When NbMoCN (space group R3m) (-3% biaxial strain parallel to (0001)) is calculated with WC, the density of electronic states g(E) within roughly 0.2 eV on either side of the Fermi level is 0.396 states/eV per atom, the average Fermi velocity is 5.378 10⁵ m/s, the E_strain is 34.96 meV/atom and the direction-averaged in-plane stress σ_ip (positive for tension) is -16.90 GPa. When AlB3N3Sb (space group Pmm2) is calculated with LDA, the density of electronic states g(E) within roughly 0.2 eV on either side of the Fermi level is 0.111 states/eV per atom.